Computed values

intermetallic Zr3Ag2 in I4/mmm
functional: r2SCAN meta-GGA
abs. cross section per particle volume (small sphere in water, 400–700 nm): 14 μm²/μm³
abs. cross section per particle volume (small sphere in water, 700–1350 nm): 5.4 μm²/μm³